Computed values

At the LDA level, Cs2BiOF5 (space group I4mm) shows a mean atomic volume of 20.5 A^3/atom. According to HSE06, Ca2AgSn (space group Fm-3m) has a mean atomic volume of 27.0 A^3/atom. According to TPSS, KBiZr2O6 (space group P4mm) (in the KBiTi2O6 lattice) has a theoretical direct band gap of 3.745 eV. According to SG4, Zn7S3SeTe3 (space group R3m) (remark: doubtful: it includes the strain energy of another functional's geometry) has a formation energy of -0.50 eV per atom. According to HSE06, InAsO3 (space group R3m) has a formation energy of -1.43 eV per atom. According to PBEsol, YSc3O8 (space group Cm) ((010) plane strained biaxially by +0.8%) has a lowest optical-branch frequency at the BZ center (negative for an imaginary mode) of 145.3 1/cm, an average electronic part of the relative permittivity of 4.737 and a directionally averaged long-wavelength refractive index of 2.176. At the optB88-vdW level, BiSb3STe5 (space group R3m) shows a theoretical direct band gap of 0.198 eV. According to PBEsol, YZn2Al (space group R-3m) has a ρ0λ averaged over transport directions of 11.70 10⁻¹⁶ Ω m², a basal-plane resistivity scaling figure of merit (ρ0λ) of 12.11 10⁻¹⁶ Ω m², a ρλ figure of merit for c-axis transport of 10.96 10⁻¹⁶ Ω m², a Poisson's ratio (Voigt–Reuss–Hill average) of 0.272, a polycrystalline P-wave velocity of 4.916 km/s and a transverse sound velocity vt of the polycrystalline aggregate of 2.751 km/s. According to r2SCAN, NbTi3 (space group I4/mmm) has a density ρ of 5.604 g/cm3, an average nearest-neighbor distance of 2.827 Å, a lattice parameter a of 3.998 Å, a cell parameter along the c axis of 8.769 Å and an average of the 12 shortest interatomic distances from the Ti site of 2.920 Å. According to PBEsol+DMFT, ScNiAs (space group F-43m) has a maximum dynamically screened moment of a d shell in the paramagnetic state of 0.000 μ_B and a largest instantaneous d-shell moment m_inst of 0.967 μ_B. According to PBEsol, BaTiTa2O8 (space group C2/m) (remark: doubtful) has a direction-averaged hole mass mh (harmonic mean) of 2.479 m0. At the HSE06+D3(BJ) level, GeInSbSe (space group P3m1) shows a formation energy of -0.22 eV per atom.